ZrCr6Ge6 (space group P6/mmm, #191), uniaxial strain ε = -2.25% along [0001] / DFT-r2SCAN / computed E_gap 0.00 eV
Ba2CuO3 (space group Immm, #71), (001) plane strained biaxially by +3.6%, remaining dimensions unchanged / DFT-r2SCAN / computed E_gap 0.00 eV
C8H6BrN3O2 (space group P-1) / PBEsol+D3(BJ) / computed E_gap 2.76 eV
ZnAl4P4S (space group R3m, #160) / DSH / computed E_gap 2.57 eV
Li2Ba7Pb2P12O40 (space group P-1, #2) / RS-DDH / computed E_gap 7.56 eV
NaAgZnSnS4 (space group I-4, #82), +2% (100) biaxial strain / DFT-r2SCAN / computed E_gap 1.30 eV
Na2CaHfTe4 (space group P2/m), +2% biaxial strain in the (010) plane / DFT-PBEsol (remark: doubtful: the gap is so narrow that the bands may be crossed or inverted) / computed E_gap 0.05 eV
RuCoIr6 (space group P4/mmm, #123), under 10 GPa / DFT (LDA) / computed E_gap 0.00 eV
Rb5AgO2Te (space group P4/mmm, #123), fixed Cs5AgO2Te cell / DFT-HSE06 / computed E_gap 2.12 eV
Cu6SnMoS8 (space group F-43m, #216), shear strain of +1.8% between the [110] and [001] directions / SG4 / computed E_gap 0.60 eV
In3N2Sb (space group P31m), +2% uniaxial strain along [0001] / SCAN / computed E_gap 0.00 eV
Sc2H2FBr3 (space group P3m1, #156), shear strain of +6.75% between the [11-20] and [0001] directions / M06-SX / computed E_gap 4.41 eV
MnCr2SiSe6 (space group R3, #146), +1% (0001) biaxial strain / PBEsol+DMFT / computed E_gap 0.35 eV
TaWSSe3 (space group P-3m1, #164) / MN12-SX / computed E_gap 0.00 eV
La2GaAl2Pb (space group P-6m2) / optB88-vdW / computed E_gap 0.00 eV
GaAl2BN4 (space group Imm2, #44) / DFT-HSE06 / computed E_gap 3.69 eV
MnFe3PtNi (space group Pmm2, #25), under 2.5 GPa / DFT-r2SCAN / computed E_gap 0.00 eV
IrSn (space group P2_1/c, #14) / DFT-HSE06 / computed E_gap 0.00 eV
GaB3N3As (space group P3m1, #156) / vdW-DF-cx / computed E_gap 0.00 eV
Al5PAs4 (space group R-3m), +1.2% uniaxial strain along [0001] / DFT-HSE06 / computed E_gap 0.00 eV
ScNbCN (space group P-6m2, #187) / rVV10 / computed E_gap 0.00 eV
Sn2Cd3S3Se2 (space group R3m, #160) / DFT-r2SCAN / computed E_gap 0.61 eV
C6H8Br2N2Ni (space group P2/c, #13) / DFT-HSE06 / computed E_gap 3.57 eV
MgSbF5 (space group Immm, #71) / r2SCANh / computed E_gap 3.28 eV